{"formula": "reaction of Mo(C6H6)2 gas with 9 CH3OH gas to form solid molybdenum, 9 CO(g) and 12 CH4(g)", "xc": "RPBE//rev-vdW-DF2", "remark": "this method missed its lab check, putting depositions too far uphill", "electronic reaction energy ΔE_r [eV]": -2.98, "free energy change of the reaction at 200 °C, 1 bar of each gas [eV]": -11.66, "free energy change of the reaction at 300 °C, 1 bar of each gas [eV]": -13.21, "free energy change of the reaction at 400 °C, 1 bar of each gas [eV]": -14.75}